| crystal | system | method | remark | result |
|---|---|---|---|---|
| OH-terminated amorphous InGaZnO4 (6.9 OH nm⁻²) | reaction O-H* + Ru(tmm)(CO)3 → O-Ru(CO)3(tmm·H)* (Ru(tmm)(CO)3 = tricarbonyl(trimethylenemethane)ruthenium) at a full inhibitor layer of aniline (bound by aniline + OH* → C6H6N* + H2O; 4.3 per nm²), less one molecule per cell,, 1.16 nm² of surface per supercell | optB88-vdW//r2SCAN+rVV10 | not checked against measurements; one patch of a glass that a learned potential made; other bonds change too; the slab has a lower form | reaction energy before product desorption, relative to the separated reactants 0.16 eV |
| bare (0001) face of ruthenium | reaction C6H18NSi2* + H2 → SiMe3(NHSiMe3) + H* at a full inhibitor layer of hexamethyldisilazane (bound by SiMe3(NHSiMe3) → Si2C6H18N* + ½ H2; 1.9 per nm²), 1.57 nm² of surface per supercell | optB88-vdW//r2SCAN+rVV10 | r2SCAN+rVV10 missed its lab check on layers' densities and losses | reaction energy before product desorption, relative to the separated reactants -0.57 eV; reaction energy from the separated reactants to the separated products 0.70 eV; by-product desorption energy 1.27 eV |
| a-Si3N4 surface bearing 4.3 NH2 groups and 4.3 NH groups per nm² | reaction N-H* + HfCl4 → N-HfCl3* + HCl at a full inhibitor layer of pinacolborane (bound by HBpin + H* → BC6H12O2* + H2; 1.7 per nm²), 1.16 nm² of surface per supercell | rev-vdW-DF2//r2SCAN+rVV10 | not checked against measurements; its edge-sharing tetrahedra may be unusually reactive; one patch of a glass that a learned potential made; the slab has a lower form | reaction energy before product desorption, relative to the separated reactants -0.47 eV |
| tungsten (110) surface with an ordered (2×1) oxygen adlayer in three-fold hollows at half-monolayer coverage | reaction MoOCl4 → MoOCl3* + Cl*, 1.13 nm² of surface per supercell | RPBE//r2SCAN+rVV10 | not checked against measurements; a structure isn't fully relaxed | reaction energy before product desorption, relative to the separated reactants -1.08 eV |
| methylated amorphous SiO2 (a model of SiOCH), with 2.8 Si-CH3 and 1.4 OH per nm², carrying the product of O-H* + Mo(cht)(CO)3 → O-Mo(CO)3(cht·H)* | reaction Mo(CO)3(cht·H)* + H2 → MoH(CO)3(cht·H)* + H* (with that H on an atom that held the fragment), 1.45 nm² of surface per supercell | r2SCAN+rVV10 | not checked against measurements; a product has no bond to the surface, and might desorb; one patch of a glass that a learned potential made; other bonds change too; the precursor's own reaction is doubtful; the slab may have a lower form | reaction energy before product desorption, relative to the separated reactants 0.20 eV |
| hydroxylated monoclinic ZrO2(-111), with 4.5 bridging OH per nm², carrying the product of O-H* + MoCp2H2 → O-MoH2(C5H5)* + CpH | reaction MoH2(C5H5)* + H2 → MoH3* + CpH, 1.33 nm² cell | r2SCAN+rVV10 | not checked against measurements | reaction energy before product desorption, relative to the separated reactants 0.11 eV; reaction energy from the separated reactants to the separated products 1.74 eV; by-product desorption energy 1.63 eV |
| clean TiN(100) surface | reaction Ru(tmm)(CO)3 → Ru(tmm)(CO)2* + CO* (Ru(tmm)(CO)3 = tricarbonyl(trimethylenemethane)ruthenium) at a full inhibitor layer of imidazole (bound by imidazole → C3H3N2* + ½ H2; 3.9 per nm²), less one molecule per cell,, 1.78 nm² of surface per supercell | optB88-vdW//r2SCAN+rVV10 | not checked against measurements; the inhibitors move aside, over an unknown barrier | reaction energy before product desorption, relative to the separated reactants -1.06 eV |
| OH-terminated amorphous HfO2 (6.7 OH nm⁻²) | reaction Hf(NMe2)4 → HfC8H24N4(H)* (in which the surface's O-H bond parts, with what it took from the surface in brackets; Hf(NMe2)4 = tetrakis(dimethylamido)hafnium) at a full inhibitor layer of 1-hexyne (bound by BuCCH + OH* → C6H9* + H2O; 5.0 per nm²), 1.19 nm² of surface per supercell | HSE06-D3(BJ)//r2SCAN+rVV10 | not checked against measurements; a product has no bond to the surface, and might desorb; one patch of a glass that a learned potential made; the inhibitors move aside, over an unknown barrier | reaction energy before product desorption, relative to the separated reactants 2.16 eV |
| bare (0001) face of cobalt | reaction [C4H7O]* + MoO2Cl2 → Cl* + [C4H7O]MoO2Cl* at a full inhibitor layer of butanal (bound by butanal → C4H7O* + ½ H2; 6.1 per nm²), less one molecule per cell,, 1.47 nm² of surface per supercell | rev-vdW-DF2//r2SCAN+rVV10 | not checked against measurements; the reference layer relaxed to a lower form | reaction energy before product desorption, relative to the separated reactants -1.14 eV |
| amorphous MoO3 with 4.1 OH per nm² (a model of molybdenum's native oxide), carrying the product of Ru(dmbd)(CO)3 → Ru(dmbd)(CO)2* + CO | reaction Ru(dmbd)(CO)2* + H2 → RuH(dmbd)(CO)2* + H* (with that H on an atom that held the fragment), 1.46 nm² of surface per supercell | HSE06-D3(BJ)//r2SCAN+rVV10 | not checked against measurements; a structure isn't fully relaxed; its electronic state is in doubt; one patch of a glass that a learned potential made; the precursor's own reaction is doubtful; the reference surface relaxed to a lower form | reaction energy before product desorption, relative to the separated reactants -1.03 eV |
| OH-terminated amorphous Al2O3 (7.2 OH nm⁻²) | reaction Si2H6 → SiH2(SiH3)* + H* (with one of the surface's OH pulled off it and onto the Si, so that the unit has no bond to the surface), 1.11 nm² of surface per supercell | r2SCAN+rVV10 | not checked against measurements; a product has no bond to the surface, and might desorb; one patch of a glass that a learned potential made; the slab has a lower form | reaction energy before product desorption, relative to the separated reactants -0.24 eV |
| Si(100)-(2×1), with one H on each dimer atom | reaction Si-H* + Mo(NtBu)2(NMe2)2 → Si-NMe2* + MoH(NtBu)2(NMe2) (Mo(NtBu)2(NMe2)2 = bis(tert-butylimido)bis(dimethylamido)molybdenum), 2.36 nm² cell | r2SCAN+rVV10 | not checked against measurements | reaction energy before product desorption, relative to the separated reactants -0.42 eV; reaction energy from the separated reactants to the separated products 0.07 eV; by-product desorption energy 0.49 eV |
| bare (111) face of copper | reaction HfCl4 → HfCl4* (between the inhibitors) at a full inhibitor layer of phenylphosphonic acid (bound by PhPO3H2 → PC6H6O3* + ½ H2; 4.7 per nm²), less one molecule per cell,, 1.48 nm² of surface per supercell | r2SCAN+rVV10 | not checked against measurements; the inhibitors move aside, over an unknown barrier | reaction energy before product desorption, relative to the separated reactants -2.24 eV |
| H-capped germanium (100)-(2×1) surface, one H on each atom of the dimers | reaction MoOCl4 → MoOCl3* + Cl*, 1.28 nm² of surface per supercell | HSE06-D3(BJ)//r2SCAN+rVV10 | not checked against measurements | reaction energy before product desorption, relative to the separated reactants -0.49 eV |
| amorphous TiO2 carrying chemisorbed O-Ru(C6H6)(chd·H)* (from Ru(C6H6)(chd) + O-H*, H added to chd), 4.1 OH per nm² | reaction Ru(C6H6)(chd·H)* + H2 → RuH(C6H6)* + chd·H2, 1.46 nm² of surface per supercell | r2SCAN+rVV10 | not checked against measurements; one patch of a glass that a learned potential made | reaction energy before product desorption, relative to the separated reactants 0.44 eV; reaction energy from the separated reactants to the separated products 1.07 eV; by-product desorption energy 0.62 eV |
| disordered RuO2/Ru(0001) with 3.8 OH nm⁻², a stand-in for ruthenium's native oxide | reaction C4H9S* + H2 → BuSH + H* at a full inhibitor layer of butanethiol (bound by BuSH + OH* → C4H9S* + H2O; 3.8 per nm²), 1.57 nm² of surface per supercell | rev-vdW-DF2//r2SCAN+rVV10 | r2SCAN+rVV10 missed its lab check on layers' densities and losses; its electronic state is in doubt; one patch of a glass that a learned potential made; other bonds change too | reaction energy from the separated reactants to the separated products 1.67 eV |
| OH/H-terminated Si0.5Ge0.5(100) (Si-OH and Ge-H on every dimer, alternating from side to side along the row) | reaction Ge-H* + MoO2Cl2 → Ge-MoO2Cl* + HCl, 1.22 nm² of surface per supercell | optB88-vdW//r2SCAN+rVV10 | not checked against measurements; one random arrangement of the alloy; other bonds change too | reaction energy before product desorption, relative to the separated reactants -0.29 eV; reaction energy from the separated reactants to the separated products 0.24 eV; by-product desorption energy 0.53 eV |
| hydroxyl-covered hexagonal La2O3(0001) (OH coverage 10.0 nm⁻²) | reaction MoCl5 → MoCl4* + Cl* at a full inhibitor layer of aniline (bound by aniline + OH* → C6H6N* + H2O; 3.3 per nm²), 1.20 nm² of surface per supercell | r2SCAN+rVV10 | not checked against measurements; a surface atom is drawn up, over an unknown barrier; other bonds change too; the inhibitors move aside, over an unknown barrier; the slab has a lower form; the surface has many forms, and lower ones may exist | reaction energy before product desorption, relative to the separated reactants -0.85 eV |
| bare (110) face of molybdenum | reaction C3H4F3S* → C3H4F3* + S* at a full inhibitor layer of CF3C2H4SH (bound by CF3C2H4SH → C3H4SF3* + ½ H2; 5.9 per nm²), 1.54 nm² of surface per supercell | r2SCAN+rVV10 | this method missed its lab check on layers' densities and losses; the products may lie far above their lowest places | reaction energy excluding product desorption -0.35 eV |
| amorphous WO3, OH coverage 4.1 nm⁻² (native WOx model) | reaction O-H* + MoCl5 → O-MoCl4* + HCl at a full inhibitor layer of acetic acid (bound by AcOH + OH* → C2H3O2* + H2O; 3.4 per nm²), less one molecule per cell,, 1.46 nm² of surface per supercell | optB88-vdW//r2SCAN+rVV10 | not checked against measurements; a product has no bond to the surface, and might desorb; may be too low, as electrons probably enter the slab's coarsely sampled conduction band; one patch of a glass that a learned potential made | reaction energy from the separated reactants to the separated products 0.17 eV |